Rh3IrGe4 [Pm] / r2SCAN meta-GGA / bulk modulus: 172 GPa